Simulation summary

We ran PBE+D3(BJ) on neutral antisite Mo on the Re sublattice in ReMoS4 in Pmma, no. 51 (24-atom host supercell) and found that its DOS within ~0.4 eV of E_F is 0.367 states/eV per atom.

We ran LDA on calcium diazenide in I4/mmm, no. 139 and found that its DOS within ~0.4 eV of E_F is 0.449 states/eV per atom.

When I substituting for Se (site 2 of 3) in NbWSe3Te in P3m1 (1 in 12) is calculated with optB88-vdW (remark: doubtful: the average over energy may be far from the value at the Fermi level itself, and can even change the other way), the DOS within ~0.4 eV of E_F is 0.347 states/eV per atom.

We ran PBE on ordered Sn0.375Si0.125Ge0.5 in P-43m, no. 215 and found that its DOS within ~0.4 eV of E_F is 0.041 states/eV per atom.

When a substitutional Fe impurity at the W site in WSiC2 in P3m1, no. 156 (25% Fe doping) is calculated with r²SCAN, the DOS within ~0.4 eV of E_F is 0.289 states/eV per atom, the DOS spin polarization near E_F is -0.86 %, the M_tot per cell is 2.245 Bohr magnetons and the max. atomic spin moment m_s is 2.511 Bohr magnetons.

When a substitutional Zn impurity at the In site in indium bismuthide in P4/nmm, no. 129 (1 out of 16) is calculated with PBE, the DOS within ~0.4 eV of E_F is 0.402 states/eV per atom.

We ran PBEsol on Zn3CdPt3Li in P-4m2, no. 115 and found that its DOS within ~0.4 eV of E_F is 0.329 states/eV per atom.

We ran r²SCAN on CsCl-type CuY and found that its DOS within ~0.4 eV of E_F is 0.625 states/eV per atom.

We ran r²SCAN+rVV10 on a neutral Ti vacancy defect in NiCo2TiSi5 in Imm2, no. 44 (36-atom host supercell) and found that its DOS within ~0.4 eV of E_F is 0.406 states/eV per atom.

When a substitutional S impurity at the Sb site in AlInNSb in R3m, no. 160 (1 out of 7) is calculated with r²SCAN, the DOS within ~0.4 eV of E_F is 0.169 states/eV per atom.

When a substitutional Ge impurity at the Si site (next to 4 Co) in NiCo3Si8 in Pmmm, no. 47 (1 out of 16) is calculated with PBE, the DOS within ~0.4 eV of E_F is 0.279 states/eV per atom.

When a substitutional Al impurity at the Ge site (next to 2 Ge, 2 Pd and 4 Pt) in PdPt3Ge2Si2 in Pm, no. 6 (25% Al doping) is calculated with LDA, the DOS within ~0.4 eV of E_F is 0.236 states/eV per atom.

When Au2CuSn3 in P-3m1 is calculated with rSCAN, the DOS within ~0.4 eV of E_F is 0.332 states/eV per atom.

When a neutral Ge vacancy defect in MoGeSi in I4mm, no. 107 (27-atom host supercell) is calculated with optB88-vdW, the DOS within ~0.4 eV of E_F is 0.407 states/eV per atom.

When fcc aluminum is calculated with revPBE, the DOS within ~0.4 eV of E_F is 0.400 states/eV per atom.

We ran optB88-vdW on MoMg2N2Cl in P-6m2, no. 187 (remark: doubtful) and found that its DOS within ~0.4 eV of E_F is 0.453 states/eV per atom.

When Fe substituting for Ti (site 5 of 5) in CrTi5ZrN7 in I4mm (20% Fe) is calculated with PBEsol, the DOS within ~0.4 eV of E_F is 0.520 states/eV per atom, the DOS spin polarization near E_F is -17.68 %, the M_tot per cell is 4.055 Bohr magnetons and the max. atomic spin moment m_s is 1.887 Bohr magnetons.

When a neutral Sn vacancy defect in SnPb in F-43m, no. 216 (32-atom host supercell) is calculated with PBE (remark: doubtful), the DOS within ~0.4 eV of E_F is 0.444 states/eV per atom.

When a neutral S vacancy defect (site 8 of 8) in MoW2NbS8 in P3m1, no. 156 (36-atom host supercell) is calculated with LDA (remark: doubtful), the DOS within ~0.4 eV of E_F is 0.242 states/eV per atom.

When a neutral Se vacancy defect (site 2 of 2) in MoZrSe2Te2 in Pm, no. 6 (24-atom host supercell) is calculated with rev-vdW-DF2, the DOS within ~0.4 eV of E_F is 0.557 states/eV per atom.

When neutral antisite Te on the Ti sublattice in SnTi2ZrTe8 in P2/m, no. 10 (24-atom host supercell) is calculated with PBE+D3(BJ), the DOS within ~0.4 eV of E_F is 0.510 states/eV per atom.

When a substitutional Ag impurity at the Sn site in SnSb2S2Te2 in R-3m, no. 166 (14.3% Ag doping) is calculated with LDA, the DOS within ~0.4 eV of E_F is 0.327 states/eV per atom.

We ran r²SCAN on PdBi in P6_3/mmc, no. 194 and found that its DOS within ~0.4 eV of E_F is 0.465 states/eV per atom.

We ran WC on VNbN2 in Pmm2, no. 25 (remark: doubtful: the average over energy may be far from the value at the Fermi level itself, and can even change the other way) and found that its DOS within ~0.4 eV of E_F is 0.197 states/eV per atom.